Calculated properties

Formula & Space group & Theory & Result \\
\hline
Eu$_2$Se$_4$Si & #11 & HSE06 & calculated least direct gap 1.92 eV \\
KNaO$_7$S$_2$ & #2 & r2SCAN & gap slope with pressure 123 meV/GPa; calculated gap slope with log volume -3.19 eV; calculated least direct gap slope with log volume -3.45 eV; hydrostatic bulk modulus 25.9 GPa \\
CsHfNaO$_3$ & #63 & HSE06 & calculated band gap 5.41 eV \\
Cs2CuBr2Cl2 & Cmce & r2SCAN+rVV10 & volume 32.8 Å³/atom \\
Ti2NbRh2Al5 & P4/mbm & r2SCAN & nearest neighbours (Ti–Rh) 2.51 Å; nearest neighbours (Rh–Al) 2.55 Å; nearest neighbours (Nb–Al) 2.79 Å \\
Pt$_2$Si$_3$Y$_3$ & #63 & r2SCAN & plasma frequency 2.76 eV; rms Fermi velocity 4.84 ×10⁵ m/s; resistivity times mean free path 33.1 ×10⁻¹⁶ Ω m²; lowest plasma frequency 1.98 eV; highest plasma frequency 3.39 eV; resistivity times mean free path along best axis 24.0 ×10⁻¹⁶ Ω m² \\
LaLuO3 & Pnma & r2SCAN shifted to the HSE06 gap & refractive index at 589 nm (along a) 2.01; refractive index at 589 nm (along b) 1.99; refractive index at 589 nm (along c) 2.03 \\
Mg3Rh3CuZn2 & P-62m & r2SCAN & electrons per atom (filled shells, Rh 4d) 8.8; band centre from the Fermi level (filled shells, Rh 4d) -1.93 eV; electrons per atom (filled shells, Cu 3d) 9.9; band centre from the Fermi level (filled shells, Cu 3d) -3.10 eV; electrons per atom (filled shells, Zn 3d) 10; band centre from the Fermi level (filled shells, Zn 3d) -7.11 eV \\